First-principles data

a (100)-oriented MgPt5Pd2 surface [I4/mmm, #139] (9.7 Å thick layer) was studied in HSE12 (remark: doubtful: it includes the strain energy of another functional's geometry), where its E_surf equals 1.93 J m-2.